{"formula": "Cd2HgSe3", "sg": "Cc", "xc": "revPBE0", "volume per atom [Å3/atom]": 30}
{"formula": "AlInGaBAs4", "sg": "Pm", "case": "at 6 GPa", "xc": "PET-OMat-S (machine-learned potential)", "remark": "without LO-TO splitting", "highest-frequency Γ mode without LO–TO splitting [cm^-1]": 594}
{"formula": "ilmenite-type MnNiO3", "sg": "R-3", "xc": "HSE06 hybrid DFT", "lowest zone-center optical phonon frequency (negative if imaginary) [cm^-1]": 194.2}
{"formula": "KZn4P2As", "sg": "P4/mmm", "case": "on the lattice of RbZn4P2As", "xc": "MVS", "computed electronic band gap [eV]": 1.2}